Calculations on CdZnO2 in P3m1 with vdW-DF2 yield a calculated widest band gap in the vicinity of the Fermi level of 0.352 eV and a calculated energy separation between the highest filled and lowest empty states of 0.111 eV. With WC, we obtain for the (11-20) surface of TaAl in P-6m2 (8.8 Å film) a mean density of states in a window of roughly ±0.2 eV centred on E_F of 0.747 states/eV per atom. Calculations on V_{Si}⁰ (site 1 of 2) in Si3GeO8 in Cmmm (24-atom supercell, elemental reference states) with r2SCAN yield an E_form of 15.0 eV. With LDA, we obtain for Y substituting for Hf (site 1 of 2) in Hf2NbTi5Si8 in Pmm2 (1 in 4) (remark: doubtful: it includes the strain energy of another functional's geometry) an energy of substitution of 0.1 eV. With PBE, we obtain for the Co2PtPd (110) surface in Pmmm (thickness t = 4.4 Å) a workfunction of 5.1 eV. Calculations on Ir_{Ca}⁰ in C15 CaIr2 (24-atom supercell, Ca-rich conditions) with r2SCAN (remark: doubtful: it includes the strain energy of another functional's geometry) yield an E_form of 4.5 eV. Calculations on F substituting for O (4-fold site) in monoclinic HfO2 in P21/c (1 in 16) with rev-vdW-DF2 yield a calculated widest band gap in the vicinity of the Fermi level of 4.059 eV and a calculated energy separation between the highest filled and lowest empty states of 0.000 eV. When undoped HfO2 (monoclinic, P21/c) is measured, the band gap is 5.7 eV. With HSE06@PBE, we obtain for AlBAs2 in R3m a calculated E_g^dir of 1.218 eV. With PBEsol, we obtain for the PdPtTe2 (11-20) surface in P-3m1 (thickness t = 4.2 Å) a workfunction of 4.2 eV. With BLYP, we obtain for V_{N}⁰ (site 3 of 4) in alpha-germanium nitride (supercell of 28 atoms) (remark: doubtful) a cell spin magnetic moment of 0.333 μ_B and a maximum spin magnetic moment on a single atom of 0.030 μ_B. Calculations on monoclinic InGaO3 in C2/m with PBEsol+D3(BJ) (remark: doubtful: it includes the strain energy of another functional's geometry) yield a formation energy from the elements of -1.7 eV per atom. With LDA, we obtain for spinel magnesium orthosilicate a calculated electronic band gap of 5.2 eV. In experiments on Mg2SiO4 (forsterite, olivine, Pnma), the band gap is 8.8 eV (approximate). With MACE-MPA-0 (machine-learned potential), we obtain for Ti2Cu12AlNi in Fmm2 a formation energy from the elements of -0.1 eV per atom. With SevenNet-l3i5 (machine-learned potential), we obtain for KAgGeO3 in C2/c a volume of 17 Å^3/atom. Calculations on scandium aluminate in Cm with MACE-MPA-0 (machine-learned potential) yield a bulk modulus K of 133 GPa. Measurements on ScAlO3 (orthorhombic perovskite, Pnma) find a bulk modulus of 218 GPa (298 K). Calculations on In2Ga2MgCdO8 in Cm with LDA yield a m_e* of 0.21 m_0.